Computed values

A (110) slab of orthorhombic tridymite (SiO2) [C222_1] (t_film = 4.4 Å) was studied in LDA, where its electron affinity equals 2.28 eV. Experimentally, SiO2 (amorphous) has an electron affinity of 0.9 eV (300 K, approximate). Within PBE, the rhombohedral MgNiO2 (11-20) surface [R-3m] (t_film = 7.4 Å) (remark: doubtful: it includes the strain energy of another functional's geometry) is found to have a surface energy of 2.06 J/m2.